Compound; Space group; Method; Formation energy [eV/atom]; lab value
Pb3Zn17S17; P3m1; r2SCAN meta-GGA; -0.9; -
ZrNiH4; I41/a; r2SCAN+rVV10; -0.2; -
Na2UO4; Cmmm; r2SCAN+rVV10; -2.8; Na2UO4 (α, Pbam): formation enthalpy = -1897.7 kJ/mol (298 K, recommended average of five determinations, solution calorimetry)
TaTe2; P63/mmc; DFT-LDA; -0.3; -
Hg2AsBr; Pmma; r2SCAN+rVV10; -0.2; -
NaSbP2Se6; R3; r2SCAN meta-GGA; -0.4; -
LiNiF3; Imm2; r2SCAN+U; -2.6; -
La2ZnGe6; Amm2; r2SCAN meta-GGA; -0.4; -
Ba2Ca2Hg; I4/mmm; r2SCAN meta-GGA; -0.2; -
LiB3; P42/mmc; r2SCAN meta-GGA; -0.3; -
BaSnS2; P21/c; r2SCAN+rVV10; -1.5; -
LaRh3C; Pm-3m; r2SCAN meta-GGA; -0.4; -
dolomite-type BaSn(BO3)2; -; r2SCAN+rVV10; -2.7; -
Lu7Pd2Te2; Imm2; r2SCAN+rVV10; -0.9; -
CuInGe2P4; I-42m; r2SCAN meta-GGA; -0.2; -
LaBi3O4S2; C2/m; r2SCAN meta-GGA; -1.6; -
AuSn3Sb6; R-3m; r2SCAN meta-GGA; 0.0; -
LiCo3O4; C2/m; r2SCAN+U; -1.4; -
UIrGa5; P4/mmm; DFT (PBEsol); -0.4; -
Cs3HgAsS; P63mc; r2SCAN+rVV10; -0.7; -
Na3Li3Al2F12; Ia-3d; r2SCAN meta-GGA; -3.5; -
NaDyTi2O6; Pmn21; r2SCAN meta-GGA; -3.3; -
γ-Ag3SI; -; r2SCAN+rVV10; -0.2; -
PtInSn; F-43m; r2SCAN meta-GGA; -0.6; -
Zr2TiTe; I-4; r2SCAN meta-GGA; -0.5; -
Ba3Al2As4; Pnma; r2SCAN meta-GGA; -1.2; -
Nb2CuBe3; R-3m; r2SCAN meta-GGA; -0.2; -
AcAl2Si2; I4/mmm; DFT (PBEsol); -0.4; -
Ag2MgSe2; P-3m1; r2SCAN meta-GGA; -0.6; -
LaBeC5; Amm2; r2SCAN meta-GGA; 0.0; -
MgAl3ZrN5; R3m; r2SCAN meta-GGA; -1.5; -
Nb4NiSi; I422; r2SCAN meta-GGA; -0.4; -